{"formula": "non-crystalline In–Ga–Zn oxide with [In]:[Ga]:[Zn] = 1:1:2", "case": "O atom (neighbours Ga at 1.82 Å (which has 4 O), Zn at 1.93 Å (4 O), In at 2.29 Å (6 O)), defect-free, melt-quenched sample 4, broadened by 1 eV, energy scale aligned to the experimental peak of ZnO", "xc": "LAK with a full core hole on r2SCAN geometries", "remark": "such values missed their lab check; a learned potential made the glass", "onset of the O K-edge absorption (where the cross-section reaches 0.25 Mb) [eV]": 531.57, "centroid of the O K-edge absorption (over 528 to 548 eV) [eV]": 538.19, "peak energy of the O K-edge absorption (1st of 2 peaks) [eV]": 534.2, "peak energy of the O K-edge absorption (2nd of 2 peaks) [eV]": 545.5}
{"formula": "hexagonal SiC", "sg": "P63mc, no. 186", "case": "Ni_i at the Si-terminated core of the 30° Shockley partial of a basal-plane dislocation, 4H polytype, Burgers vector 1/3⟨1-100⟩, line along ⟨11-20⟩, glide plane (0001), core structure: glide set, with its core atoms paired along the line, one defect per 12.3 Å of line", "xc": "r²SCAN", "remark": "this method missed its lab check in Si", "binding energy to the dislocation (positive if they attract, Fermi level 0.44 eV above the valence band) [eV]": 1.69, "binding energy to the dislocation (positive if they attract, Fermi level 2.44 eV above the valence band) [eV]": 1.12}
{"formula": "Cl-decorated O vacancy near the interface of amorphous Al2O3 on amorphous InGaZnO4", "case": "0.2 Å into the a-InGaZnO4 from interface 1", "xc": "HSE", "remark": "one site in one model; a lower structure may be missing; not checked against measurements", "binding energy (positive if bound) relative to a free Cl atom (Fermi level at the VBM of amorphous InGaZnO4) [eV]": 0.17, "binding energy (positive if bound) relative to a free Cl atom (Fermi level at mid-gap of amorphous InGaZnO4) [eV]": 1.48, "binding energy (positive if bound) relative to a free Cl atom (Fermi level at the CBM of amorphous InGaZnO4) [eV]": 2.79}
{"formula": "mixed H/Br-terminated Si(111), made from the one-H-per-top-Si-atom surface by replacing 5.2 H per nm² with Br", "case": "removal of one surface atom as SiBr4(g), 1.15 nm² supercell", "xc": "HSE06//r2SCAN+rVV10", "remark": "not checked against measurements; an upper bound", "removal energy (at the easiest site found, with any ligands taken from the surface) [eV]": 6.51}
{"formula": "gas-phase reaction MoO2Br2 + Si(OH)(NH2)3 → MoO(OSi(NH2)3)(OH)Br2", "case": "second reactant: a molecular model of a silanol on nitride; surface modeled: silicon nitride", "xc": "ωB97X-D3(BJ)", "remark": "the new group bends back onto the metal, which a surface may not allow", "reaction entropy at 298 K and 1 bar [J/(mol K)]": -197.0, "zero-point contribution to the reaction enthalpy [kJ/mol]": 6.6}
{"formula": "the gas-phase ion-pair formation e⁻ + CoBr2 → CoBr⁺ + Br⁻ + e⁻", "xc": "B2GP-PLYP-D3(BJ)//ωB97X-D3(BJ)", "remark": "not checked against measurements", "thermochemical threshold energy at 0 K [eV]": 8.90}
{"formula": "tetragonal ReGa3", "sg": "P42/mnm, no. 136", "case": "at the r2SCAN equilibrium geometry", "xc": "LAK + Boltzmann transport with a constant mean free path", "remark": "the same calculation in r2SCAN missed its lab check", "apparent carrier density from the size of the mean Hall coefficient at 295 K [×10²² cm⁻³]": 1.83, "Hall mobility at 295 K per nm of mean free path [cm²/(V s)]": 1.08}
{"formula": "the gas-phase reaction Al(N(CH3)2)2(hfac) → AlH(N(CH3)2)(hfac) + CH3NCH2", "case": "hfac: hexafluoroacetylacetonate", "xc": "PBE0-D3(BJ)", "remark": "the same calculation in ωB97M-V missed its lab check on main-group barriers", "activation enthalpy at 298 K (one step) [kJ/mol]": 217.1, "activation entropy at 298 K and 1 bar (one step) [J/(mol K)]": -10}
{"formula": "GaN(0001) with three OH and one H2O per four surface Ga atoms", "case": "aniline adsorbed, surface cell area 1.05 nm²", "xc": "HSE06-D3(BJ)//r2SCAN+rVV10", "remark": "not checked against measurements; the polar slab has an unscreened field; the slab has a lower form", "molecular adsorption energy (negative if bound) [eV]": -0.77}
{"formula": "gaseous AlBr3(C2H4)", "xc": "PBE0-D3(BJ)", "dipole moment [D]": 4.09, "HOMO energy [eV]": -8.11, "calculated HOMO-LUMO gap [eV]": 6.05, "zero-point energy [kJ/mol]": 150.2, "standard entropy at 298 K [J/(mol K)]": 429, "harmonic wavenumber of the strongest infrared band [cm-1]": 477}
{"formula": "BuOH adsorbed on Si0.5Ge0.5(100)-(2×1), with one H on each dimer atom", "case": "coverage 0.82 per nm², intact", "xc": "r2SCAN+rVV10", "remark": "not checked against measurements; one random arrangement of the alloy", "adsorption energy (negative if bound) [eV]": -0.43}
{"formula": "rubidium–silver neutral-atom pair in isolation", "case": "lowest-lying state found, central collision (b = 0), energy in the centre-of-mass frame", "xc": "scalar-relativistic LDA", "remark": "not checked against measurements", "distance of closest approach (at 1000 eV) [Å]": 0.670, "distance of closest approach (at 3000 eV) [Å]": 0.4736}